Simulation summary

At the PBEsol+D3(BJ) level, MgBa2H6 (P-3m1) shows an energy of formation of -0.68 eV/atom.
At the PBEsol level, Sn4CuAg (P4/mmm) shows an energy of formation of 0.00 eV/atom.
At the MACE-MPA-0 (machine-learned potential) level, Cu2BiLaO2Te2 (P4mm) shows an energy of formation of -1.28 eV/atom.
At the optB86b-vdW level, AlZn2Cd4 (I4/mmm) shows an energy of formation of 0.15 eV/atom.
According to WC, NaYAs2O7 (C2) has an energy of formation of -1.96 eV/atom.
According to PBEsol, SnTi2C (R3m) has an energy of formation of -0.80 eV/atom.
At the r2SCAN level, HfPd4Au (F-43m) shows an energy of formation of -0.44 eV/atom.
At the HSE06 level, ordered PdTe0.75Se1.25 (P3m1) shows an energy of formation of -0.34 eV/atom.
According to PBEsol, BiGaCdSe (R3m) has an energy of formation of -0.24 eV/atom.
At the rVV10 level, PtTiZrSe6 (P3m1) shows an energy of formation of -0.90 eV/atom.
At the PET-OMat-S (machine-learned potential) level, MgAu2Ce (Fm-3m) shows an energy of formation of -0.68 eV/atom.
At the MACE-MPA-0+D3(BJ) (machine-learned potential) level, MgTeO4 (I-4) shows an energy of formation of -1.56 eV/atom.